First-principles data

PBEsol predicts that molybdenum on the osmium site in Os2B3 (P6_3/mmc, no. 194) (1 in every 16 substituted) (remark: doubtful) has a substitution energy E_sub of -0.90 eV.
HSE06 predicts that a neutral sodium-on-palladium antisite defect in a sheet of sodium hexachloropalladate (36-atom supercell, referenced to the pure elements) (remark: doubtful: it includes the strain energy of another functional's geometry) has a defect formation enthalpy ΔH_f of 3.69 eV.
rVV10 gives titanium on the vanadium site in V2CdCl6 (C2/m, no. 12) (1 in every 6 substituted) (remark: not the ground state; doubtful) a computed largest energy gap near the Fermi level of 0.535 eV.
r²SCAN predicts that Ni7Cu3 (C2/m, no. 12) has a lattice constant a of 12.62 Å, a cell length b of 3.496 Å, a cell length c of 4.966 Å, a ρ_calc of 9.294 g/cm3, an average nearest-neighbor distance ⟨d_NN⟩ of 2.461 Å and a β angle of the conventional unit cell of 101.3 °.